magnesium aluminium oxide spinel (Fd$\bar{3}$m, No. 227), P$_{\mathrm{Mg}}$ center, μ$_i$ = μ$_i$(pure element) for every species / r2SCAN with HSE06 band edges (remark: an unsure finite-size correction; not checked against measurements) / formation energy ΔE$_f$ with the Fermi level at the center of the bandgap 4.56 eV / equilibrium charge state for a mid-gap Fermi level 3 e